Calculated properties

formula & case & theory & remark & result \\
\hline
breaking of the Si-O bond in a cluster model of SiO₂, Si(OH)₃-OSi(OH)₂F, on reaction with F⁻ in the aqueous phase & 3 further explicit waters, etchant at 1 mol/L, associative path & ωB97M-V/SMD//B3LYP-D4 & this method missed its lab check & relative electronic energy of the pre-reactive complex (separated reactants set to zero) -95.5 kJ/mol; relative electronic energy of TS1 (Si–F bond forming, separated reactants = 0) -58.3 kJ/mol; ΔEel(separated reactants → intermediate adduct) -92.3 kJ/mol; TS2 electronic energy (Si-O bond breaks, vs. free reactants) -47.8 kJ/mol; electronic energy of the post-reactive complex measured from the reactants at infinite separation -70.0 kJ/mol \\
reaction in water in which H₂SO₅ oxidizes the Si–H bond of SiH₂(SiH₃)–H (a molecular model of silicon) & 3 further explicit waters, etchant at 1 mol/L, its parts already together, one-step oxidation & ωB97M-V/SMD//B3LYP-D4 & this method missed its lab check & relative electronic energy of the pre-reactive complex (separated reactants set to zero) -14.7 kJ/mol; electronic energy of the post-reactive complex measured from the reactants at infinite separation -460.1 kJ/mol \\
Ge–Ge bond scission in GeH₂(OH)-GeH₃ (Ge cluster model) by aqueous HF₂⁻ in the presence of NH₄⁺ & 3 further explicit waters, etchant at 1 mol/L, its parts already together, direct path with no adduct & ωB97M-V/SMD//B3LYP-D4 & this method missed its lab check & relative electronic energy of the pre-reactive complex (separated reactants set to zero) -27.3 kJ/mol; electronic energy of the first transition state relative to the separated reactants (Ge-F forms, Ge-Ge breaks and 2 H transfers) 77.4 kJ/mol; ΔE_elec of the intermediate (bond ruptured, new substituent on the central atom) relative to infinitely separated reactants 68.1 kJ/mol; relative electronic energy of TS2 (H transfer, separated reactants as zero) 75.2 kJ/mol; electronic energy of the post-reactive complex measured from the reactants at infinite separation -53.5 kJ/mol \\
SiF₃-SiH₂SiH₃ + HO₂⁻ reaction in water (Si–Si bond oxidation, silicon cluster model) & 3 further explicit waters, etchant at 1 mol/L, multistep oxidation & ωB97M-V/SMD//B3LYP-D4 & this method missed its lab check & relative electronic energy of the pre-reactive complex (separated reactants set to zero) -35.4 kJ/mol; electronic energy change from the separated reactants to the first intermediate (adduct) -138.8 kJ/mol; electronic energy of the second transition state relative to the separated reactants (Si-O forms and 3 H transfers) -66.3 kJ/mol; ΔE_elec of INT2 (adduct) vs. separated reactants -109.3 kJ/mol; ΔEel of the Si–O bond-breaking transition state TS3 vs. separated reactants -103.2 kJ/mol; electronic energy of the adduct (third intermediate) referenced to the infinitely separated reactants -125.3 kJ/mol \\
wet chemical oxidation of the Si-Ge bond in SiGe (cluster model Si(OH)F₂-GeH₃) by aqueous H₂O₂ & 3 further explicit waters, etchant at 1 mol/L, multistep oxidation & ωB97M-V/SMD//B3LYP-D4 & this method missed its lab check & relative electronic energy of the pre-reactive complex (separated reactants set to zero) -36.1 kJ/mol; electronic energy of the first saddle point (Si–O bond making with H transfer) relative to the separated-reactant asymptote -10.6 kJ/mol; ΔEel(separated reactants → intermediate adduct) -18.8 kJ/mol; electronic energy of the second transition state relative to the separated reactants, Ge-O forms, Si-Ge breaks, O-O breaks and H transfer 9.3 kJ/mol; electronic energy of the post-reactive complex measured from the reactants at infinite separation -514.1 kJ/mol \\
oxidative attack of aqueous HO₂⁻ on the Si–Ge bond of the SiH₂(GeH₃)–GeH₃ cluster model of SiGe & no further explicit waters, etchant at 1 mol/L, multistep oxidation & ωB97M-V/SMD//B3LYP-D4 & this method missed its lab check; with so few waters the separated reactants lie too high, so the etchant seems too reactive & relative electronic energy of the pre-reactive complex (separated reactants set to zero) -11.9 kJ/mol; ΔEel(separated reactants → intermediate adduct) -55.4 kJ/mol; TS2 electronic energy relative to separated reactants (Ge-O forms, Si-Ge breaks, O-O breaks) -20.2 kJ/mol; electronic energy of the post-reactive complex measured from the reactants at infinite separation -473.1 kJ/mol \\
the aqueous cleavage of the Ge-Ge bond of Ge(OH)3-GeH3 (a cluster model of germanium) by water (helped by NH3) & 3 further explicit waters, etchant at 1 mol/L, associative path & ωB97M-V/SMD//B3LYP-D4 & this method missed its lab check & relative electronic energy of the pre-reactive complex (separated reactants set to zero) -48.4 kJ/mol; electronic energy of the first saddle point (Ge–O bond making with H transfer) relative to the separated-reactant asymptote -18.5 kJ/mol; electronic energy change from the separated reactants to the first intermediate (adduct) -35.8 kJ/mol; ΔEel(TS2, Ge–Ge cleavage) vs. separated reactants 34.1 kJ/mol; electronic energy of IM2 (bond cleaved, new group attached to the centre) with respect to the isolated reactants 25.9 kJ/mol; electronic energy of the third transition state (hydrogen transfer) with respect to the separated reactants 58.3 kJ/mol \\
the aqueous cleavage of the Si-Si bond of SiF3-Si(OH)3 (a cluster model of silicon) by HF2⁻ & 3 further explicit waters, etchant at 1 mol/L, associative path & ωB97M-V/SMD//B3LYP-D4 & this method missed its lab check & relative electronic energy of the pre-reactive complex (separated reactants set to zero) -59.6 kJ/mol; relative electronic energy of TS1 (Si–F bond forming, separated reactants = 0) -67.2 kJ/mol; electronic energy change from the separated reactants to the first intermediate (adduct) -98.8 kJ/mol; SCF energy of TS2 relative to the separated reactants, Si-F bond making with H transfer -72.7 kJ/mol; ΔE_elec of INT2 (adduct) vs. separated reactants -101.0 kJ/mol; electronic energy of the third transition state relative to the separated reactants (Si-Si breaks) -45.5 kJ/mol \\
NH₃-promoted aqueous-phase hydrolysis of the Ge-Si linkage in the GeH(SiH₃)₂-SiH₃ cluster representing SiGe & 3 further explicit waters, etchant at 1 mol/L, direct path with no adduct & ωB97M-V/SMD//B3LYP-D4 & this method missed its lab check & relative electronic energy of the pre-reactive complex (separated reactants set to zero) -26.7 kJ/mol; electronic energy of the first transition state relative to the separated reactants (Ge-O forms, Ge-Si breaks and H transfer) 115.9 kJ/mol; ΔE_elec of the intermediate (bond ruptured, new substituent on the central atom) relative to infinitely separated reactants 96.0 kJ/mol; relative electronic energy of TS2 (H transfer, separated reactants as zero) 118.4 kJ/mol; electronic energy of the post-reactive complex measured from the reactants at infinite separation -4.5 kJ/mol \\
Sc–N bond cleavage in ScF₂(H₂O)-NHSc(OH)₂(H₂O) (a cluster model of ScN) by HF together with H₃O⁺ in aqueous solution & 3 further explicit waters, etchant at 1 mol/L, its parts already together, a path on which the metal first binds the new group & ωB97M-V/SMD//B3LYP-D4 & this method missed its lab check; includes the metal's uptake of water; the metal may hold too few waters; forms with a further bridge, which can be much lower, were left out & relative electronic energy of the pre-reactive complex (separated reactants set to zero) -260.2 kJ/mol; relative electronic energy of TS1 (Sc–F bond forming, separated reactants = 0) -233.3 kJ/mol; electronic energy of the intermediate (bond intact, new non-water ligand on the metal) relative to separated reactants -284.9 kJ/mol; ΔE(TS2, Sc–N cleavage + H transfer) vs. separated reactants -222.6 kJ/mol; electronic energy of the post-reactive complex measured from the reactants at infinite separation -344.5 kJ/mol \\
Si–O bond scission in Si(OH)₂F-OSi(OH)₃, a molecular model of SiO₂, via acidic hydrolysis with H₃O⁺ in water & 2 further explicit waters, etchant at 1 mol/L, associative path & ωB97M-V/SMD//B3LYP-D4 & this method missed its lab check; probably too high, as the hydronium must stay beside the bond & relative electronic energy of the pre-reactive complex (separated reactants set to zero) -50.3 kJ/mol; relative electronic energy of TS1 (Si–O bond forming, separated reactants = 0) -17.4 kJ/mol; electronic energy change from the separated reactants to the first intermediate (adduct) -25.5 kJ/mol; relative electronic energy of TS2 (H transfer, separated reactants as zero) 15.7 kJ/mol; ΔE_elec of INT2 (adduct) vs. separated reactants 12.4 kJ/mol; electronic energy of TS3 (Si–O bond cleavage and H transfer) relative to separated reactants 19.4 kJ/mol \\
aqueous oxidation of the SiH₂-Si back bond at an edge site of an H-capped Si10 cluster modelling silicon (100), by H₂O₂ with NH₃ & 3 further explicit waters, etchant at 1 mol/L, its parts already together, multistep oxidation & ωB97M-V/SMD//B3LYP-D4 & this method missed its lab check & relative electronic energy of the pre-reactive complex (separated reactants set to zero) -27.4 kJ/mol; relative electronic energy of TS1 (Si–O bond forming, separated reactants = 0) 1.7 kJ/mol; ΔEel(separated reactants → intermediate adduct) -15.5 kJ/mol; electronic energy of transition state 2 with respect to the isolated reactants, Si-O formation, Si-Si cleavage, O-O cleavage and H transfer 16.5 kJ/mol; electronic energy of the post-reactive complex measured from the reactants at infinite separation -498.8 kJ/mol \\
the aqueous cleavage of the In-P bond of In(OH)2(H2O)-PH2 (a cluster model of InP) by HF & 4 further explicit waters, etchant at 1 mol/L, a path on which the metal first binds the new group & ωB97M-V/SMD//B3LYP-D4 & this method missed its lab check; includes the metal's uptake of water; the metal may hold too few waters & relative electronic energy of the pre-reactive complex (separated reactants set to zero) -112.6 kJ/mol; TS1 (H transfer) ΔEel vs. infinitely separated reactants -21.1 kJ/mol; electronic energy of the first intermediate relative to the separated reactants (with the bond whole and no new group other than water on the metal) -66.9 kJ/mol; electronic energy of TS2 (In–F bond formation) relative to separated reactants -41.5 kJ/mol; electronic energy of the second reaction intermediate referenced to the free reactants (before bond cleavage, metal bearing a new non-water ligand) -76.8 kJ/mol; ΔEel of the In–P bond-breaking transition state TS3 vs. separated reactants -69.1 kJ/mol \\